DFT results

Task: estimate the PBEsol+SOC result for Y2CrN (R-3m) ((0001) plane strained biaxially by +3%).
Answer: total magnetic moment per atom 0.90 μB per atom